Formula, Space group, Method, Volume [Å³/atom]
Ti2CSi, Pmmn, PBE, 13